DFT results

| crystal | system | theory | remark | A_iso(⁶⁹Ga) [MHz] | axial hyperfine coupling constant b of ⁶⁹Ga (with A∥ = a + 2b) [MHz] |
|---|---|---|---|---|---|
| GaN | W interstitial defect, charge +2, spin 1, about Cs symmetry, nucleus: Ga with 3 N at 1.87 to 2.09 Å, 1 W at 2.38 Å and 5 Ga at 2.45 to 2.72 Å, part of the defect, 2.38 Å from the atom with the most spin | HSE06 | the isotropic part lacks core polarization | -278 | -6.20 |